Computed values

Pt$_2$CdGa$_2$ in P$\bar{3}$m1 by rev-vdW-DF2 → volume 17.9 Å³ per atom
Y$_2$PbSnO$_6$ in R$\bar{3}$, lattice fixed to that of La$_2$PbSnO$_6$ by TM → computed band gap 2.81 eV
W$_2$Al in I4/mmm by rev-vdW-DF2 → lowest optical phonon at the zone centre (negative if imaginary) 144.9 cm⁻¹
MgHgO$_2$ in P6$_3$/mmc by r2SCAN meta-GGA → volume 13.4 Å³ per atom